a-ZrO$_2$, reaction Zr-O + NH3 → Zr-NH2 + H-O of one molecule with one Zr-O bond, lowest found in a search over such bonds / r2SCAN on r2SCAN+rVV10 geometries (remark: the same calculation in r2SCAN+rVV10 missed its lab check on reaction energies; a learned potential made the glass; the search is unsure in glasses with a metal; the attacked bond doesn't fully break) / E(product) − E(empty glass) − E(free molecule) 0.17 eV
diamond cubic Si (Fd-3m), interstitial Ge, net spin 0 μB at charge +2 and 1 μB at charge +1 / HSE06 (remark: one charge is never the lowest (negative U)) / ΔQ (+2/+1) 3.20 amu^½ Å / maximum atomic displacement between charge states +2 and +1 0.35 Å
monoclinic HfO$_2$, interstitial Ta, charge -2, spin 1/2, about C1 symmetry, nucleus: Hf with 7 O at 2.03 to 2.28 Å, 4.32 Å from the atom with the most spin / DD-PBE0 on HSE06 geometries (remark: hardly checked against measurements for such a metal; this charge is never the stable one; the orbital term is left out, and may be large; the isotropic part lacks core polarization) / isotropic component of the ¹⁷⁷Hf hyperfine tensor 14.3 MHz / ¹⁷⁷Hf anisotropic hyperfine parameter b (A∥ = a + 2b) 0.45 MHz
hydroxylated (101) face of α-cristobalite SiO$_2$ with 4.9 OH nm⁻² present as single silanols, band of the Si-O stretch of OH bonded to Si (mixed with the motion of the slab's own bonds; the lower in wavenumber of 2 such; one mode per cell) at the reacting site after the step O-H* + Mo(NtBu)2(NMe2)2 → O-Mo(NtBu)2(NMe2)* + HNMe2, 1.6 nm² cell / r2SCAN+rVV10 (remark: the product may have lower forms) / mean length of the bonds involved in the stretch 1.633 Å / longitudinal interatomic force constant (Cartesian IFC) of the bond 25.5 eV/Å² / band composition (share of the assigned motion) 77 %